## dangling orbital on indium coordinated by two P and one O in the vicinity of the interface that HfO2 forms with the In-terminated (001) surface of InP, 0.9 Å into the InP from interface 2, the lower cation-terminated (001) face of InP against HfO2, total charge +1, reaction: In-H + H on an anion → bare In + H2
DFT-r2SCAN results
remark: one path at one site in one model; the start is hardly a minimum; not checked against measurements
energy of the initial state relative to the neutral dangling bond alone, H2 in the gas and a hole at the valence edge of InP: -0.86 eV

## dangling orbital on indium coordinated by two P and one O in the vicinity of the interface that Al2O3 forms with the In-terminated (001) surface of InP, 0.5 Å into the InP from interface 1, the upper cation-terminated (001) face of InP against Al2O3, total charge +1, reaction: In-H + H on an anion → bare In + H2
DFT-r2SCAN results
remark: one path at one site in one model; an end point may not be fully relaxed; not checked against measurements
energy of the initial state relative to the neutral dangling bond alone, H2 in the gas and a hole at the valence edge of InP: -1.30 eV